Computed values

## Cd6S2SeTe3 (space group P3m1), neutral S vacancy (site 2 of 2), 36-atom cell, from the pure elements
PET-MAD-S 1.6 (machine-learned potential) results
formation energy E$_f$: 3.06 eV

## Ca$_6$ZnAl (space group I4/mmm, no. 139), (100)-oriented surface, 10.5 Å thick film
r2SCAN meta-GGA results
workfunction: 2.95 eV

## HfIn2, (001) film, about 13 Å thick, with Al for the outermost In
rev-vdW-DF2 results
workfunction: 4.15 eV

## Hf$_2$Ti$_4$In$_3$ (space group C2/m, no. 12), neutral antisite Hf on the In sublattice (Hf$_\text{In}$) (next to 4 Hf, 2 In and 6 Ti), 27-atom supercell
r2SCAN meta-GGA results
density of electronic states g(E) within roughly 0.4 eV on either side of the Fermi level: 0.943 states/eV per atom

## TiTa$_5$Ge$_3$ (space group R3, no. 146)
optB88-vdW results
density of electronic states g(E) within roughly 0.4 eV on either side of the Fermi level: 0.543 states/eV per atom

## In$_3$Ga$_2$PSb$_4$ (space group R3m, no. 160)
r2SCAN meta-GGA results
lattice parameter along the a axis: 4.432 Å
c-axis length: 54.53 Å

## TlO4Br (space group Pnma)
PET-MAD-S 1.6 (machine-learned potential) results
volume per atom: 17.9 Å³ per atom

## Au$_3$GaAl$_2$ (space group P2$_1$/m, no. 11), neutral antisite Al on the Ga sublattice (Al$_\text{Ga}$), 24-atom supercell
SCAN+rVV10 results
density of electronic states g(E) within roughly 0.4 eV on either side of the Fermi level: 0.258 states/eV per atom

## SnGe$_4$SiN$_8$ (space group I-4, no. 82), In substitutional on Ge (In$_\text{Ge}$), substituted fraction x = 1/8
GGA-PBEsol results
net magnetic moment of the simulation cell (spin only): 1 μB
maximum local spin moment: 0.237 μB

## Ca$_2$Ag$_4$ZnAl$_3$ (space group P-4m2, no. 115), Au substitutional on Ag (Au$_\text{Ag}$) (site 3 of 3), substituted fraction x = 1/16
HSE06 hybrid DFT results
density of electronic states g(E) within roughly 0.4 eV on either side of the Fermi level: 0.437 states/eV per atom

## SnPbTi$_2$O$_6$ (space group I4mm, no. 107)
PBEsol+U results
remark: doubtful: it relaxed to a cell whose proportions differ from the given one's by over 8%
average electron effective mass: 1.01 m₀

## Sc$_4$CoPd$_2$Zn (space group R-3m, no. 166), (10-10)-oriented surface, 6.6 Å thick film
HSE06 hybrid DFT results
remark: doubtful: it includes the strain energy of another functional's geometry
E$_{surf}$: 1.53 J/m2

## La$_2$ZnCrO$_6$ (space group R-3, no. 148), (11-20)-oriented surface, 8.3 Å thick film
HSEsol results
ionization potential: 6.38 eV

## BaAuO$_2$ (space group C2/m, no. 12)
MS1 results
remark: doubtful: it includes the strain energy of another functional's geometry
E$_{form}$: -1.58 eV atom⁻¹

## Cs2OsO2Cl4 (space group I4/mmm), (100) surface, 7.2 Å film
r2SCAN+rVV10 results
ionization potential: 6.15 eV

## ScGe2TaO8 (space group I-4), Mo substituting for Ta, 1 in 4
r2SCAN+rVV10 results
net magnetic moment of the simulation cell (spin only): 1 μB
maximum local spin moment: 0.675 μB